DFT results

compound & space group & method & density of states within about 0.2 eV of the Fermi level [states/eV per atom] \\
\hline
HfNbSe$_{4}$ & P2/m, monoclinic & r2SCAN+rVV10 & 0.387 \\